First-principles data

We ran SevenNet-0 (machine-learned potential) on Ag4B3C (space group P-6m2) and found that its compression modulus is 111 GPa. We ran DFT (PBEsol) on InGa$_3$AlP$_5$ (space group R3m, #160) and found that its compression modulus is 80 GPa. When Pd2Ni3 (space group I4/mmm) is calculated with MEAM (force field), the compression modulus is 187 GPa. When BeGeAs$_2$ (space group R3m, #160) is calculated with PET-MAD-S 1.6 (machine-learned potential), the compression modulus is 67 GPa. We ran SevenNet-l3i5 (machine-learned potential) on Y4Hf3ZrO14 (space group R-3m) and found that its compression modulus is 169 GPa. We ran SevenNet-l3i5 (machine-learned potential) on GaAl4As5 (space group R3m) and found that its compression modulus is 63 GPa. We ran GFN1-xTB (tight binding) on B$_2$PN (space group Cm, #8) and found that its compression modulus is 240 GPa. We ran DFT (PBEsol) on Ta$_2$VC$_3$ (space group I4/mmm, #139) and found that its compression modulus is 327 GPa. When MgCdGe2As4 (space group I-4) is calculated with DFT-LDA, the compression modulus is 64 GPa. When Pd$_2$GaSb (space group Pmn2$_1$, #31) is calculated with MACE-MPA-0 (machine-learned potential), the compression modulus is 89 GPa. When ZnHg$_3$Te$_4$ (space group P$\bar{4}$3m, #215) is calculated with DFT (PBEsol), the compression modulus is 44 GPa. We ran MEAM (force field) on Ni$_3$Al$_4$ (space group C2/m, #12) (remark: doubtful: it relaxed to a cell whose proportions differ from the given one's by over 8%) and found that its compression modulus is 142 GPa. When LaBiO$_2$I$_2$ (space group P4mm, #99) is calculated with r²SCAN+rVV10, the compression modulus is 34 GPa. We ran DFT (PBEsol) on HfMoN$_2$ (space group P$\bar{6}$m2, #187) and found that its compression modulus is 312 GPa. We ran rigid-ion Morse (force field) on BaSrZrTiO$_6$ (space group F$\bar{4}$3m, #216) and found that its compression modulus is 171 GPa. We ran DFT (PBEsol) on Cd$_5$SeTe$_4$ (space group R3m, #160) and found that its compression modulus is 44 GPa. When Al$_4$Sb$_3$As (space group P$\bar{4}$3m, #215) is calculated with PET-OMAD-S (machine-learned potential), the compression modulus is 54 GPa. We ran MACE-MPA-0 (machine-learned potential) on VMn$_7$C$_2$ (space group P4/mmm, #123) and found that its compression modulus is 155 GPa. When TiPdSi2 (space group P21/m) is calculated with PET-MAD-S 1.6 (machine-learned potential), the compression modulus is 124 GPa. When SnGe4SiN8 (space group C2/m) is calculated with MACE-MPA-0 (machine-learned potential), the compression modulus is 196 GPa. When Li4H8O4Br3Cl (space group Pm) is calculated with SevenNet-0 (machine-learned potential), the compression modulus is 24 GPa. When Cs4MnCoS4 (space group I222) is calculated with MACE-MPA-0 (machine-learned potential), the compression modulus is 18 GPa. When TaNbN2 (space group Pc) is calculated with DFT (PBEsol), the compression modulus is 351 GPa. We ran rigid-ion Morse (force field) on Co$_2$TiSnO$_6$ (space group R3, #146) and found that its compression modulus is 148 GPa.